Computed values

formula, theory, remark, "common logarithm of the unimolecular rate coefficient in the high-pressure limit (s⁻¹), 200 °C", "common logarithm of the unimolecular rate coefficient in the high-pressure limit (s⁻¹), 300 °C", "common logarithm of the unimolecular rate coefficient in the high-pressure limit (s⁻¹), 400 °C"
gas-phase reaction SiH3(OEt) → SiH3(OH) + C2H4, transition-state theory on PBE0-D3(BJ), not checked against measurements, -15.0, -10.0, -6.4
gas-phase reaction Zr(OMe)3(OiPr) → Zr(OH)(OMe)3 + propene, transition-state theory on CCSD(T)//PBE0-D3(BJ), not checked against measurements, -16.8, -11.4, -7.7
gas-phase reaction P(tBu)3 → PH(tBu)2 + Me2C=CH2, transition-state theory on ωB97M-V//PBE0-D3(BJ), not checked against measurements, -17.8, -12.2, -8.2
the gas-phase reaction Hf(NMe2)3(NEtMe) → HfH(NMe2)3 + MeN=CHMe, transition-state theory on ωB97M(2)//PBE0-D3(BJ), not checked against measurements; the saddle lies below the separated products, -5.2, -2.0, 0.3
gas-phase reaction TiCp2HMe → TiCp2 + CH4, transition-state theory on CCSD(T)//PBE0-D3(BJ), not checked against measurements; the products need a change of spin, 5.0, 6.3, 7.3
gas-phase reaction In(vinyl)Cl2 → InHCl2 + C2H2, transition-state theory on PBE0-D3(BJ), not checked against measurements, -15.7, -10.6, -7.0
gas-phase reaction SiMe(NMe2)3 → SiHMe(NMe2)2 + MeN=CH2, transition-state theory on r²SCAN-D4//PBE0-D3(BJ), not checked against measurements, -22.1, -15.9, -11.6
gas-phase reaction Ti(NiPr2)(OMe)3 → TiH(OMe)3 + iPrN=CMe2, transition-state theory on r²SCAN-D4//PBE0-D3(BJ), not checked against measurements; the saddle lies below the separated products, -6.5, -3.1, -0.6
the gas-phase reaction ZnMe(NEt2) → ZnHMe + EtN=CHMe, transition-state theory on ωB97M-V//PBE0-D3(BJ), not checked against measurements, -5.7, -2.3, 0.1
gas-phase reaction TaF4(OiPr) → TaF4(OH) + propene, transition-state theory on r²SCAN-D4//PBE0-D3(BJ), not checked against measurements, -5.9, -2.6, -0.2
gas-phase reaction Hf(MeCp)(OtBu)3 → Hf(MeCp)(OH)(OtBu)2 + Me2C=CH2, transition-state theory on ωB97M-V//PBE0-D3(BJ), not checked against measurements, -14.9, -9.9, -6.4
gas-phase reaction GaH2(NMe2) → GaH3 + MeN=CH2, transition-state theory on PBE0-D3(BJ), not checked against measurements, -4.3, -1.2, 1.0